We ran DFT (r2SCAN) on copper iodide (CuI) (F-43m, no. 216) ([110] tensile deformation with full transverse and shear relaxation) and found that its small-strain Young's modulus is 45 GPa.
When a Ti atom (in F2HOTi; bonded to 2 F and O, and to 2 O of the surface) of the adsorbed product of the step O-TiF3* + H2O → O-TiF2(OH)* + HF (earlier: TiF4 binds at O-H and loses F as HF) on hydroxylated anatase TiO2(001), with 4.7 terminal OH per nm² (coverage 0.78 per nm²) is calculated with HSE06 ΔSCF on r²SCAN+rVV10 geometries (remark: its lab check passed, but had no case like this; the real surface's full reconstruction is left out; its calibration, in a metal, may not carry over; the product may have lower forms; less sure, as electrons probably drifted into a level that the hole pulls down; less sure for a transition metal in a compound), the Ti 2p3/2 core-level binding energy (CLBE, from the surface's pre-adsorption vacuum level, aligned to one measured peak) is 464.13 eV.
We ran harmonic transition-state theory on rev-vdW-DF2 on the reaction Ti(CH3)* + H* → Ti* + CH4* on Si/Ti-terminated C54-TiSi2(131) (axes a < b < c) (remark: this method missed its lab check on barriers; the saddle is only one stage's, and another may be higher; DFT didn't follow the whole path) and found that its log10 k_fwd (s⁻¹ per site, unit coverages) at 200 °C is 4.1, its log10 k_fwd (s⁻¹ per site, unit coverages) at 300 °C is 5.7, its log10 k_fwd (s⁻¹ per site, unit coverages) at 400 °C is 6.9 and its log10 of the site-normalized backward rate constant in s⁻¹ at unit coverages, 300 °C is 6.9.
We ran DFT (r2SCAN) on HfO2 (Pca21) (polar orthorhombic structure, axes b < c < a, in shear on (110) along [001], other stresses relaxed) (remark: this method missed its lab check; the functionals may not fail in the same way) and found that its theoretical strength in shear τ_th (first local maximum of the Cauchy stress) is 7.24 GPa and its τ_ideal/G is 0.073.
We ran r²SCAN + T-matrix on W at the Ga position (W_{Ga}) in β-Ga2O3 (q = +3 defect at the Ga(oct) position) (remark: not checked against measurements; the defect's scattering is probably a little low; a charged defect's resonance can depend on the cell's size; the change in the bonds probably reaches beyond the atoms calculated) and found that its f_res,min from the phonon scattering phase shifts, sharp or broad resonance is 1.7 THz.
We ran hybrid DFT (HSE06) on a single Si vacancy in the near-interface region of Al2O3 on (001)-oriented Si (1.8 Å into the Si from interface 2, the lower (001) face of Si against Al2O3, at a site bonded to 4 Si) (remark: one site in one model; one charge is only metastable; the defect moves or rebonds away from this site; includes a wider rearrangement of the stack; this method missed its lab check; includes rebonding) and found that its configuration coordinate displacement ΔQ for the +1/0 transition is 11.8 amu^½ Å.
When CH3CH2I* → CH3CHI* + H* on Ir(111) precovered with 11.6 F/nm² (surface cell area 1.03 nm²) is calculated with r²SCAN+rVV10//rev-vdW-DF2 (remark: the same calculation in rev-vdW-DF2 missed its lab check on clean surfaces' barriers; any barrier to entering the layer is left out), the transition-state energy relative to the gas-phase reactant is -2.01 eV.
We ran r²SCAN+rVV10 on (Zn, Hf) co-doped layered hexagonal AlN with 16.7% Zn and 16.7% Hf on the cation sites, layers held flat (+2% biaxial strain relative to the wurtzite phase's (0001) plane, one Al32Zn8Hf8N48 SQS cell) (remark: not checked against measurements) and found that its cell parameter a is 3.278 Å and its lattice constant c is 4.496 Å.